Within DFT-r2SCAN, a Ga atom (bonded to 4 O at 1.80 to 1.89 Å) in amorphous InGaZnO4 of low density (5.53 g/cm³) (defect-free, quenched sample 7) (remark: such values missed their lab check; a learned potential made the glass) is found to have a NQCC C_Q for Ga-71 of 19.0 MHz and an asymmetry parameter η of the electric field gradient tensor of 0.15.